Calculated properties

compound, symmetry, case, theory, remark, result
SnPbSeTe, R3m, -, HSE06@PBE, -, calculated E_g^dir 0.393 eV
WC-type NbN, -, (0001) plane strained biaxially by +1%, rSCAN, -, mean density of states in a window of roughly ±0.2 eV centred on E_F 0.089 states/eV per atom
Cu3Au-type Au3Pd, -, -, PET-OMAD-S (machine-learned potential), -, mean atomic volume 16 Å³/atom
WMo2, Fmmm, -, vdW-DF-cx, -, mean density of states in a window of roughly ±0.2 eV centred on E_F 0.579 states/eV per atom; Fermi velocity averaged over the Fermi surface 7.309 10⁵ m/s
RhFeCoSi, F-43m, -, MACE-MPA-0 (machine-learned potential), -, lowest optical-branch frequency at the BZ center (negative for an imaginary mode) 189.0 cm-1
ScGa2AlN4, Pm, -2% uniaxial strain along [010], DFT-PBE, -, distance from aluminum to the furthest atom in its first coordination sphere 1.940 Å; ⟨ε_⊥⟩ 0.516 %
HfSSe, -, "isolated sheet, biaxial in-plane strain ε = -0.5%", DFT-PBEsol, -, lowest optical-branch frequency at the BZ center (negative for an imaginary mode) 107.1 cm-1
tetragonal Rb2BrI, "P4/mmm, No. 123", -, DFT-PBE, -, D_calc 3.816 g cm⁻³; average nearest-neighbor distance 3.736 Å; length of lattice vector a 4.347 Å; unit-cell parameter c 8.699 Å; mean bond length between the Rb site and its 14 nearest neighbours 4.016 Å
W2S3Se, -, "isolated sheet, uniaxial strain ε_xx = +1.5%, x ∥ shortest lattice vector", DFT (LDA), doubtful, E_vac − E_VBM 5.6 eV
cubic strontium hafnium tin oxide Sr2HfSnO6, "Fm-3m, No. 225", -, mBJ, doubtful, hole effective mass m_h* harmonically averaged over directions 1.422 m0
hexagonal B4N3P, "P-6m2, No. 187", -, DFT-PBEsol, -, hole effective mass m_h* harmonically averaged over directions 0.075 m0
Ag3Cu3Sn2, Pmm2, -, DFT-PBEsol, -, distance from copper to the furthest atom in its first coordination sphere 3.111 Å